{"compound": "BaMoF6", "space_group": "R-3m", "system": "(11-20) surface, 11.2 Å film", "method": "PET-OMat-S (machine-learned potential)", "surface energy [J/m²]": 0.16}
{"compound": "NaIrS2", "space_group": "P-3m1", "system": "(10-10) surface, 6.3 Å film", "method": "PBEsol", "surface energy [J/m²]": 0.89}